Calculated properties

crystal, symmetry, case, functional, remark, result
α-cristobalite SiO2(101) with 4.9 single silanols per nm², -, "reaction La-O-H* + TiCl4 → La-O-TiCl3* + HCl (next cycle's ligand exchange; following O-H* + LaCp3 → O-La(C5H5)2* + CpH and then O-La(C5H5)2* + H2O → O-La(C5H5)(OH)* + CpH and then O-La(C5H5)(OH)* + H2O → O-La(OH)2* + CpH; the grafted La is bonded to two O and two OH of the surface), 1.63 nm² cell", RPBE//r2SCAN+rVV10, r2SCAN+rVV10 missed its lab check on barriers; a lower path may exist; the starting surface has a lower form, "activation barrier (from the adsorbed state) 0.53 eV; transition-state energy (relative to the separated reactants) -0.23 eV; reverse barrier (from the adsorbed products) 0.22 eV; overall barrier (largest rise from any state to a later one, desorption included) 0.53 eV"
gaseous Sc(N(CH3)2)2(SiH3), -, -, ωB97X-D3(BJ), -, dipole moment 3.83 D
amorphous In-Ga oxide (In:Ga = 2:1), -, "In atom (neighbours O at 2.05, 2.11, 2.18, 2.20, 2.26 and 2.58 Å; nearest metal Ga at 3.11 Å; 2.55 Å from the defect) at interstitial H (charge +1; as a hydroxyl; nearest metals In at 2.5 Å, In at 2.6 Å, Ga at 2.6 Å, In at 3.0 Å and In at 3.3 Å)", LAK on r2SCAN geometries, "such values missed their lab check, which had only other elements; a learned potential made the glass", quadrupole coupling C_Q of ¹¹⁵In 125 MHz; field-gradient asymmetry η 0.57
bare Ru(0001), -, "band of the bend of SiH bonded to three Ru (the higher in wavenumber of 2 such; one mode per cell) at the reacting site after the step SiH3(NiPr2) → SiH3* + NiPr2*, 1.0 nm² cell", r2SCAN+rVV10, not checked against measurements; the product may have lower forms, "infrared intensity (per cell, field normal to the surface) 0.0 km/mol"
interstitial O near the interface of Hf0.5Zr0.5O2/SiO2 on Si(001), -, "1.9 Å into the amorphous Hf0.5Zr0.5O2 from interface 2, the first interface of SiO2 with Hf0.5Zr0.5O2, bonded to 2 Hf + 1 O at charge 0, bonded to 2 Hf + 1 Zr at charge -2", HISS, one site in one model; one charge is only metastable; the same calculation in HSE06 missed its lab check, transition level above valence band of Si (0/-2) -1.19 eV
stibnite antimony sulfide, -, "C_Sb center, at the 4c position, 5 × S at ⟨d⟩ = 2.70 Å", HSE06 hybrid DFT, a charge may not be stable; not checked against measurements, zero phonon line (hole capture at charge -1) 1.57 eV; relaxation energy (hole capture at charge -1) 0.34 eV; mean phonon energy (hole capture at charge -1) 35 meV; lower bound on the Huang Rhys factor (hole capture at charge -1) 9.7; classical barrier to nonradiative capture (hole capture at charge -1) 1.13 eV; emission peak if radiative (hole capture at charge -1) 1.23 eV
"bare cubic TaN(100), distorted", -, "S atom (in OS; bonded to O, and to Ta of the surface) of reacted SOCl2 (split into OS (on Ta) and 2 × Cl (on Ta)), coverage 0.65 per nm²", r2SCAN ΔSCF on r2SCAN+rVV10 geometries, "not checked against measurements; the thin slab distorts; the surface is metastable, as it has a lower form; the slab is probably too thin, so it may be 0.4 eV off; other products may be lower", "core-level S 2p3/2 binding-energy shift (relative to S bonded to O and 2 Cl in gaseous SOCl2, after adding the adsorbate-free surface's work function) -8.98 eV; initial-state part of the S 2p3/2 shift (relative to S bonded to O and 2 Cl in gaseous SOCl2, after adding the adsorbate-free surface's work function) -5.43 eV; final-state (screening) part of the S 2p3/2 shift (relative to S bonded to O and 2 Cl in gaseous SOCl2, after adding the adsorbate-free surface's work function) -3.55 eV"
Be-doped polar orthorhombic HfO₂ (Pca2₁) with Be on 3.12% of cation sites and charge-compensating vacancies on 1.56% of O sites, -, "Hf₃₁BeO₆₃ SQS (one configuration), (001) film strained biaxially by 0%, collective polarization reversal, anions crossing the cation planes, Pbcm-mediated", HSE06 on r2SCAN+rVV10 geometries, not checked against measurements, switching barrier 204.0 meV per formula unit
wurtzite AlN, P63mc, "interstitial N, net spin 1 μB at charge -2 and 0 μB at charge -3", HSE06 hybrid DFT, "one charge is never the lowest (negative U); such barriers missed their lab check, and real ones can be far lower", classical capture barrier from the configuration-coordinate curves (electron capture at charge -2) 0.02 eV; Marcus capture barrier (electron capture at charge -2) 0.00 eV; Marcus capture barrier (hole capture at charge -3) 1.08 eV
InGaZnO₄ quenched into the amorphous state at 270 K ps⁻¹, -, "O atom (bonded to 1 In, 1 Ga and 2 Zn; 2.60 Å from the defect) at an O vacancy holding one H (charge -1; as H on metal; the missing O was bonded to 1 In, 1 Ga and 2 Zn; nearest metals Ga at 1.7 Å, Zn at 1.9 Å, In at 2.1 Å, Zn at 2.2 Å and Zn at 3.4 Å)", HSE06 on r2SCAN geometries, "such values missed their lab check; a learned potential made the glass; metals trap two of the electrons, and in HSE06 such forms are almost never as stable as charge +1", quadrupole coupling C_Q of ¹⁷O 2.51 MHz
gaseous WOCl4(py), -, name: tetrachlorooxo(pyridine)tungsten, ωB97X-D3(BJ), -, W-O distance 1.669 Å; W-Cl distance (center to ligand) 2.305 Å; W-N distance 2.447 Å; smallest Cl-W-Cl angle 88 degrees; largest Cl-W-Cl angle 164 degrees; Cl-W-N angle 82 degrees
4H-silicon carbide, -, "Sc_Si-Cᵢ complex, lowest formation energy configuration for each q", r2SCAN meta-GGA, not checked against measurements, "relaxation volume (charge -1, Fermi level at the valence band top) 19.8 Å³; relaxation volume (charge -1, Fermi level at the conduction band bottom) 19.4 Å³; slope of the formation energy with tensile biaxial strain in the (001) plane (charge -1, Fermi level at the valence band top) -635 meV/%; slope of the formation energy with tensile strain under uniaxial stress along [100] (charge -1, Fermi level at the valence band top, minimum over orientations) -302 meV/%; slope of the formation energy with tensile strain under uniaxial stress along [100] (charge -1, Fermi level at the valence band top, maximum over orientations) -158 meV/%"
gaseous AsHPh, -, name: hydrido(phenyl)arsenic, binary-encounter-Bethe (BEB) theory on G0W0 levels//ωB97X-D3(BJ), not checked against measurements, "electron-impact ionization rate coefficient (Maxwellian electrons, kT = 2 eV) 8.7e-16 m³/s; electron-impact ionization rate coefficient (Maxwellian electrons, kT = 3 eV) 5.7e-15 m³/s; electron-impact ionization rate coefficient (Maxwellian electrons, kT = 5 eV) 3.2e-14 m³/s; electron-impact ionization rate coefficient (Maxwellian electrons, kT = 10 eV) 1.5e-13 m³/s"
hafnia, Pca2₁, "In_Hf center, net magnetization 2 μB (q = +1), 1 μB (q = 0)", HISS, the same atoms are lower as another defect; such values missed their lab check, vertical emission energy if radiative (electron capture at charge +1) 4.51 eV; vertical photoionization energy (hole release from charge +1) 2.46 eV
V_In near the Al₂O₃/In-terminated InP(001) interface, -, "9.4 Å into the InP from interface 2, the lower cation-terminated (001) face of InP against Al2O3, at a site bonded to 4 P", HSE06 hybrid DFT, one site in one model; the defect moves or rebonds away from this site, "net spin moment (charge state 0) 1 μB; shortest distance across the vacancy, P-P (charge state 0) 2.26 Å; largest Hirshfeld spin of one atom, on In (charge state 0) 0.26 μB"
rutile germania, P4₂/mnm, "As_Ge-V_Ge complex, charge -2, spin 1/2, about C1 symmetry, nucleus: O with 3 Ge at 1.87 to 1.91 Å, 2.67 Å from the atom with the most spin", PBEsol on HSE06 geometries, -, isotropic ¹⁷O hyperfine coupling a 0.12 MHz; axial ¹⁷O hyperfine coupling b (A∥ = a + 2b) -4.92 MHz; quadrupole coupling eQVzz/h of ¹⁷O 7.05 MHz; net spin on the atom (in its Voronoi cell) 0.028 electrons
bare anatase TiO2(101), -, "surface Ti atom (bonded to 5 O, and to Cl of the adsorbate; 0.8 Å below the adsorbate-free surface's top heavy atom; one of 3 alike) beside intact adsorbed TiCl4, coverage 0.86 per nm²", r2SCAN ΔSCF on r2SCAN+rVV10 geometries, "its lab check passed, but had no case like this; its calibration, in a metal, may not carry over; less sure, as electrons probably drifted into a level that the hole pulls down; less sure for a transition metal in a compound", "core-level Ti 2p3/2 binding energy (from the vacuum level of the adsorbate-free surface, calibrated to one measured line) 463.37 eV"
"electron-induced cleavage of a free Cr(CO)₄(N₂) molecule into neutral Cr(CO)₃(N₂), the CO⁺ fragment ion and 2 outgoing electrons", -, -, r2SCAN-D4//ωB97X-D3(BJ), -, thermochemical threshold energy at 0 K 15.63 eV
an O vacancy with added 2 H near the interface of orthorhombic HfO2(100) on amorphous SiO2, -, 0.3 Å into the orthorhombic HfO2 from interface 1, r2SCAN meta-GGA, one site in one model; the passivant doesn't stay bonded at the defect; includes a wider rearrangement of the stack; its depth differs with its charge; the same calculation in HSE06 missed its lab check, transition level above valence band of orthorhombic HfO2 (+4/+2) 2.16 eV
protolytic elimination of HBr from ScHBr₂ + H₂ to form ScH₂Br in the gas phase, -, -, collision-limit rate theory on PBE0-D3(BJ)//ωB97X-D3(BJ), "the same calculation in ωB97M-V missed its lab check on rates; no saddle was found, and the real rate may be far lower", "log10 of an upper bound on the rate constant in cm³ molecule⁻¹ s⁻¹ (100 °C, high-pressure limit) -38.6; log10 of an upper bound on the rate constant in cm³ molecule⁻¹ s⁻¹ (200 °C, high-pressure limit) -32.1; log10 of an upper bound on the rate constant in cm³ molecule⁻¹ s⁻¹ (300 °C, high-pressure limit) -27.9; log10 of an upper bound on the rate constant in cm³ molecule⁻¹ s⁻¹ (400 °C, high-pressure limit) -24.9"
Si₃N₄/Al₀.₂₅Ga₀.₇₅N (polar faces), -, Ga atom (bonded to 3 N at 1.99 to 2.03 Å and 1 Si at 2.53 Å; 0.0 Å from the defect's centre; 0.5 Å into the Al0.25Ga0.75N from the interface at the metal face (0001) of Al0.25Ga0.75N) at a Ga dangling bond (backed by three N) (charge -1; 0.5 Å into the Al0.25Ga0.75N from the interface at the metal face (0001) of Al0.25Ga0.75N) in a stack, PBEsol ΔSCF on HSE06 geometries, atoms' shifts narrowly missed their lab check; one small model of the interface; the defect has rebonded away from its first site, core-level Ga 2p binding-energy shift (relative to the same atom without the defect) -0.40 eV; initial-state part of the Ga 2p shift (relative to the same atom without the defect) -0.26 eV; final-state (screening) part of the Ga 2p shift (relative to the same atom without the defect) -0.14 eV
an NbOI2-type monolayer of NbOBr2, -, "at -1% biaxial strain, relaxed from a polar start", HSE06 on r2SCAN+rVV10 geometries, not checked against measurements, valence band maximum relative to the vacuum above (at X) -6.480 eV; conduction band minimum relative to the vacuum above (at Y) -4.689 eV
product complex for the gas-phase ligand-exchange reaction In(CH₃)₃ + BBr₃ → In(CH₃)₂Br + BBr₂CH₃, -, calculated as a singlet, ωB97M-V//ωB97X-D3(BJ), not checked against measurements, enthalpy at 298 K relative to the separated reactants -177.2 kJ/mol
a free-standing (110) film of 10 cation layers cut from zinc blende (F-43m) ZnO, -, "indexed on a 4.5 × 4.5 × 4.5 Å cell, 2×2 cell, with 6 H2O taken up on each face per 58 Å² cell", one-shot HSE06 on r2SCAN+rVV10 orbitals and geometries, not checked against measurements, energy relative to the bulk wurtzite (P63mc) phase and free H2O at 0 K -76.8 meV per cation; energy of the crystal that it was cut from relative to the bulk wurtzite (P63mc) phase 22.6 meV per cation